Computed values

## non-crystalline InGaZnO4, O atom (of a hydroxyl; neighbours Ga at 1.92 Å (which has 4 O), In at 2.21 Å (6 O), Zn at 2.29 Å (5 O); H at 0.982 Å; 0.98 Å from the defect) at interstitial H (charge +1; as a hydroxyl; nearest metals Zn at 2.2 Å, Ga at 2.3 Å, In at 2.4 Å, In at 2.6 Å and Zn at 2.7 Å), 1 eV broadening, energies calibrated against the measured ZnO peak
LAK with a full core hole on r2SCAN geometries results
remark: such values missed their lab check; a learned potential made the glass
O K-edge absorption onset at a cross section of 0.25 Mb: 533.93 eV
center of gravity of the O K-edge absorption from 528 to 548 eV: 539.40 eV
location of the 1st of 2 maxima in the O K-edge absorption cross-section: 536.6 eV
hν at the 2nd of 2 O K-edge absorption maxima: 540.1 eV